First-principles data

Crystal & Symmetry & Case & Theory & Remark & Defect formation enthalpy ΔH_f [eV] \\
\hline
AuAgS2 & C2/m & neutral Ag self-interstitial (Ag_i), 36-atom simulation cell, with respect to the elemental phases & BLYP & doubtful: it includes the strain energy of another functional's geometry & 0.95 \\